* Ba₂LaAg₂ (Cmmm, no. 65): r2SCAN ΔEf -0.16 eV atom⁻¹
* BiPtRhIrO₆ (C2, no. 5): r2SCAN bulk modulus B0 116 GPa
* Sr₅O₄ (P4/nmm, no. 129): r2SCAN (remark: the magnetic order is undecided) largest atomic magnetic moment 0.05 μ_B, spontaneous magnetization 0.01 T, spin polarization ratio at the Fermi energy (absolute value) 28 %
* IrSbTe₄ (P1, no. 1): r2SCAN+rVV10 calculated band gap 0.00 eV
* Cs2HgSnTe4 (I-42m): G0W0 with spin-orbit coupling calculated band gap 1.49 eV
* DyCuGe₃ (Cmmm, no. 65): r2SCAN ΔEf -0.40 eV atom⁻¹
* PdAu₂ (Immm, no. 71): MS2 bulk modulus B0 188 GPa
* TiNbNi2 (R3m): r2SCAN calculated density 7.91 g/cc, decomposition energy (negative if stable) 44 meV/atom, energy of cohesion 5.39 eV atom⁻¹, D(EF) 0.88 per eV per atom
* CoPd2Au6Cd9 (C2/m), double counting: fixed, bands: r2scan, kelvin: 600: r2SCAN+DMFT at 600 K with a fixed double counting, paramagnetic paramagnetic DMFT band gap 0.0 eV, largest long-time local moment (z component, paramagnetic DMFT) 0.70 μ_B, largest instantaneous local magnetic moment along one axis from DMFT 1.32 μ_B
* LiTa₃N₄(010) surface (Pnnm, no. 58): r2SCAN surface formation energy 2.37 J m⁻²
* NdRu2O5 (Pbam): r2SCAN (remark: 4f moments left out) total magnetic moment per atom 0.38 μ_B/atom
* CrBi₃As (P-1, no. 2): r2SCAN+rVV10 total magnetic moment per atom 0.23 μ_B/atom
* Sc12Co7B16 (P6/mmm): r2SCAN (remark: the magnetic order is undecided) largest atomic magnetic moment 1.67 μ_B, spontaneous magnetization 0.28 T, spin polarization ratio at the Fermi energy (absolute value) 1 %, lowest energy among non-FM spin configurations, referenced to FM 2 meV per magnetic atom
* Ge₃SiO₈ (Cmmm, no. 65): r2SCAN calculated minimum direct energy gap 3.21 eV
* Ba₃MoS₆ (C2, no. 5): r2SCAN calculated minimum direct energy gap 0.47 eV
* ZnBe₂Te₃ (Cc, no. 9): r2SCAN+rVV10 calculated density 5.34 g/cc, decomposition energy (negative if stable) 9 meV/atom, energy of cohesion 3.30 eV atom⁻¹
* Ba₅Bi₂O₂(112) surface (P4/mmm, no. 123): r2SCAN+rVV10 surface formation energy 0.59 J m⁻²
* lithium sodium tetraborate (Fdd2, no. 43): r2SCAN average volume per atom 9.2 Å³/atom
* Fe₆Al₂C (Fm-3m, no. 225), double counting: fixed, bands: r2scan, kelvin: 600: r2SCAN+DMFT at 600 K with a fixed double counting magnetic-ion contribution to the states at the poorer edge of the DMFT gap (0 if there is no gap or a wide band sets it) 0.00 %
* ZrFe₄Al₈ (I4/mmm, no. 139): r2SCAN ΔEf -0.38 eV atom⁻¹
* V₂(CN₂)N₂(20-1) surface (C2/m, no. 12): r2SCAN surface formation energy 0.29 J m⁻²
* Cu₅AgP₂ (P31m, no. 157): r2SCAN+rVV10 average volume per atom 13.1 Å³/atom
* RhZrSbSe₅ (P2/m, no. 10): r2SCAN+rVV10 total magnetic moment per atom 0.00 μ_B/atom
* CaTi₂O₄ (Pnma, no. 62): r2SCAN+U largest atomic magnetic moment 0.66 μ_B, spontaneous magnetization 0.00 T, lowest energy among non-FM spin configurations, referenced to FM -51 meV per magnetic atom